Computed values

AlGaN2 (space group P3m1)
functional: the Bethe-Salpeter equation for an X-ray absorption spectrum (on r2SCAN's bands)
remark: at one of N's 2 sites
BSE absorption cross-section at the first N K-edge peak: 2.71 Mb

Si2CN4 (space group Aea2)
functional: the Bethe-Salpeter equation for an X-ray absorption spectrum (on r2SCAN's bands)
remark: at one of N's 2 sites
BSE absorption cross-section at the first N K-edge peak: 3.88 Mb

lithium nitridotungstate (space group P42/nmc)
functional: the Bethe-Salpeter equation for an X-ray absorption spectrum (on r2SCAN's bands)
BSE absorption cross-section at the first N K-edge peak: 2.90 Mb

β-trisilicon tetranitride, element: N, site: N1
functional: the Bethe-Salpeter equation for an X-ray absorption spectrum (on r2SCAN's bands)
remark: at one of N's 2 sites
BSE absorption cross-section at the first N K-edge peak: 2.83 Mb

zinc diazide (space group P21/c)
functional: the Bethe-Salpeter equation for an X-ray absorption spectrum (on r2SCAN's bands)
remark: at one of N's 6 sites
BSE absorption cross-section at the first N K-edge peak: 3.57 Mb

CsAg(NO3)2 (space group C2/m)
functional: the Bethe-Salpeter equation for an X-ray absorption spectrum (on r2SCAN's bands)
remark: at one of N's 2 sites
BSE absorption cross-section at the first N K-edge peak: 7.16 Mb

CsPN2 (space group C2/c)
functional: the Bethe-Salpeter equation for an X-ray absorption spectrum (on r2SCAN's bands)
BSE absorption cross-section at the first N K-edge peak: 3.36 Mb